Computed values

Sc₂CrH₆ [Fm-3m, #225], Mo_{Cr} center, 1 in 4 / AM05 (remark: doubtful: it includes the strain energy of another functional's geometry) / substitutional energy 0.44 eV
ZrTeS₄ [Pmn2₁, #31], Br_{S} center (site 1 of 4), 1 in 16 / r2SCAN+D3(BJ) / substitutional energy 0.47 eV
Ta₃AlC₂ MAX phase, In_{Ta} center (3-fold site), 1 in 24 / OFR2 (remark: doubtful: it includes the strain energy of another functional's geometry) / substitutional energy 3.80 eV
InGaSeTe, Pb substituting for In in a sheet, 1 in 9 / HSE06 (remark: doubtful: it includes the strain energy of another functional's geometry) / substitutional energy 1.24 eV
MgInAlSe₄ [I-4, #82], Si_{Al} center, 1 in 8 / MACE-MPA-0 (machine-learned potential) / substitutional energy 1.42 eV
Cr3N2 [C2/m], C substituting for N (site 2 of 3), 1 in 18 / PBEsol / substitutional energy 0.97 eV
Ba₂ZnSi₃ [Fmmm, #69], Al_{Zn} center, 1 in 4 / vdW-DF-cx (remark: doubtful: it includes the strain energy of another functional's geometry) / substitutional energy 0.06 eV
WC-type WN, Se_{N} center, 1 in 18 / MS1 (remark: doubtful: it includes the strain energy of another functional's geometry) / substitutional energy 3.88 eV